| Formula | Space group | Functional | Remark | Calculated E<sub>g</sub> [eV] |
|---|---|---|---|---|
| IrNbOs<sub>2</sub> | P4/mmm | HSE06 hybrid DFT | - | 0.0 |
| PaRb<sub>3</sub>S<sub>6</sub>Sn<sub>2</sub> | C2/m | HSE06 hybrid DFT | - | 2.1 |
| Ge<sub>2</sub>La<sub>6</sub>S<sub>14</sub>Zn | P3 | HSE06 hybrid DFT | - | 2.9 |
| Tl3Er2ScTe6 | C2/m | HSE06 hybrid DFT | 4f levels left out | 0.8 |
| MgNpO<sub>6</sub>Sr<sub>2</sub> | P2<sub>1</sub>/c | HSE06 hybrid DFT | - | 4.3 |
| BaAgAsS3 | C2/m | r²SCAN+rVV10 | - | 1.4 |
| At<sub>4</sub>NaY | P2/m | HSE06 hybrid DFT | - | 2.8 |
| C<sub>18</sub>H<sub>18</sub>Cl<sub>2</sub>F<sub>4</sub>N<sub>2</sub>Pd | P-1 | HSE06 hybrid DFT | - | 3.9 |
| Ba3CaTe4 | Cmmm | HSE06 hybrid DFT | - | 2.2 |
| C10S2Cl6 | Pc | r²SCAN+rVV10 | - | 2.1 |
| K4V(CN)6 | P21/c | r2SCAN meta-GGA | - | 1.7 |
| Ba<sub>3</sub>Li<sub>2</sub>O<sub>6</sub>U | C2/m | r²SCAN+U | - | 0.0 |
| NbPd<sub>9</sub>V<sub>2</sub> | P4/mmm | r2SCAN meta-GGA | - | 0.0 |
| Cu<sub>3</sub>S<sub>3</sub>TaTe | R3m | HSE06 hybrid DFT | - | 2.4 |
| Cl<sub>6</sub>Cu<sub>2</sub>NaPb | P1 | r²SCAN+rVV10 | - | 0.0 |
| C<sub>11</sub>H<sub>15</sub>Cl<sub>2</sub>NO<sub>2</sub> | P2<sub>1</sub> | HSE06 hybrid DFT | - | 5.2 |
| Pb(PF6)Br | P1 | HSE06 hybrid DFT | - | 4.6 |
| HfTe | Pnma | HSE06 hybrid DFT | - | 0.0 |
| Cl<sub>2</sub>CuF<sub>4</sub>Rb<sub>2</sub> | I4/mmm | HSE06 hybrid DFT | - | 2.6 |
| La2Ni3PtGa4 | P-4m2 | r2SCAN meta-GGA | - | 0.0 |
| In<sub>2</sub>Ni<sub>4</sub>Sr<sub>3</sub> | C2/m | r2SCAN meta-GGA | - | 0.0 |
| Au<sub>2</sub>NiSr<sub>6</sub> | R-3 | r2SCAN meta-GGA | - | 0.0 |
| NaGdTiO4 | Pbcm | HSE06 hybrid DFT | - | 4.2 |
| InO<sub>4</sub>Rb<sub>2</sub>Rh | P-3m1 | r2SCAN meta-GGA | - | 1.6 |
| Rb2CePuSe4 | P2/m | HSE06 hybrid DFT | - | 2.2 |
| Br<sub>6</sub>Pb<sub>2</sub>V | R-3 | r²SCAN+U+rVV10 | - | 1.9 |
| Ba<sub>2</sub>InO<sub>6</sub>U | I4/m | r²SCAN+U | - | 2.6 |
| Na5CoO2Te | P4/mmm | r2SCAN meta-GGA | - | 1.1 |
| Cu<sub>2</sub>InMgS<sub>4</sub> | I-42m | HSE06 hybrid DFT | - | 0.0 |
| Ba2PuPoO6 | C2/m | HSE06 hybrid DFT | - | 2.5 |
| C<sub>12</sub>H<sub>8</sub>Cl<sub>2</sub>N<sub>4</sub>Ni | Fdd2 | HSE06 hybrid DFT | - | 3.4 |
| Li<sub>3</sub>Sm<sub>2</sub>Te<sub>6</sub>Y | C2/m | HSE06 hybrid DFT | 4f levels left out | 1.4 |